Computed values

Within r2SCAN+U, Na$_{3}$Cu(AsO$_{4}$)(CO$_{3}$) (space group P2$_{1}$/m) is found to have a mean Bader basin volume (Na) of 8.5 Å³, a mean Bader basin volume (Cu) of 9.8 Å³, a mean Bader basin volume (C) of 3.5 Å³, a mean Bader basin volume (As) of 7.8 Å³ and a mean Bader basin volume (O) of 15.7 Å³.
Within r2SCAN meta-GGA, intermetallic LaRu$_{3}$Ga$_{2}$ (space group P6/mmm) is found to have a mean Bader basin volume (La) of 20.8 Å³, a mean Bader basin volume (Ru) of 19.2 Å³ and a mean Bader basin volume (Ga) of 13.7 Å³.
the lithium indium uranium chloride LiInUCl$_{6}$ (space group P$\bar{3}$1c) was studied in r2SCAN+U, where its mean Bader basin volume (Li) equals 3.8 Å³, its mean Bader basin volume (In) equals 32.8 Å³, its mean Bader basin volume (U) equals 19.1 Å³ and its mean Bader basin volume (Cl) equals 34.7 Å³.
Ca3Al4Si2 (space group C2/m) was studied in r2SCAN meta-GGA, where its mean Bader basin volume (Ca) equals 15.1 Å³, its mean Bader basin volume (Al) equals 17.6 Å³ and its mean Bader basin volume (Si) equals 39.4 Å³.
the cobalt indium tantalum selenide CoInTaSe$_{3}$ (space group P2$_{1}$/m) was studied in r2SCAN meta-GGA, where its mean Bader basin volume (Co) equals 12.4 Å³, its mean Bader basin volume (In) equals 28.4 Å³, its mean Bader basin volume (Ta) equals 13.6 Å³ and its mean Bader basin volume (Se) equals 27.2 Å³.
Within r2SCAN meta-GGA, the iridium tantalum sulfide Ir$_{2}$Ta$_{9}$S$_{6}$ (space group P$\bar{6}$2m) is found to have a mean Bader basin volume (Ir) of 21.7 Å³, a mean Bader basin volume (Ta) of 14.4 Å³ and a mean Bader basin volume (S) of 22.5 Å³.
intermetallic Ca$_{2}$Rh$_{3}$Al$_{9}$ (space group Cmcm) was studied in r2SCAN meta-GGA, where its mean Bader basin volume (Ca) equals 13.1 Å³, its mean Bader basin volume (Rh) equals 35.0 Å³ and its mean Bader basin volume (Al) equals 11.6 Å³.
Within r2SCAN+U, the lanthanum tungsten oxide La$_{3}$WO$_{7}$ (space group P2$_{1}$/m) is found to have a mean Bader basin volume (La) of 18.3 Å³, a mean Bader basin volume (W) of 9.7 Å³ and a mean Bader basin volume (O) of 14.1 Å³.
intermetallic Ta$_{6}$NiRh (space group Pm$\bar{3}$) was studied in r2SCAN meta-GGA, where its mean Bader basin volume (Ta) equals 16.1 Å³, its mean Bader basin volume (Ni) equals 15.9 Å³ and its mean Bader basin volume (Rh) equals 20.3 Å³.
Within r2SCAN meta-GGA, TaV3C2As2 (space group P3m1) is found to have a mean Bader basin volume (Ta) of 12.1 Å³, a mean Bader basin volume (V) of 8.8 Å³, a mean Bader basin volume (C) of 11.4 Å³ and a mean Bader basin volume (As) of 19.0 Å³.
the strontium nickel oxide Sr$_{9}$Ni$_{7}$O$_{21}$ (space group R$\bar{3}$c) was studied in r2SCAN+U, where its mean Bader basin volume (Sr) equals 15.9 Å³, its mean Bader basin volume (Ni) equals 7.8 Å³ and its mean Bader basin volume (O) equals 12.7 Å³.
intermetallic Rh$_{2}$PtZn (space group Cm) was studied in r2SCAN meta-GGA, where its mean Bader basin volume (Rh) equals 14.5 Å³, its mean Bader basin volume (Pt) equals 16.6 Å³ and its mean Bader basin volume (Zn) equals 10.5 Å³.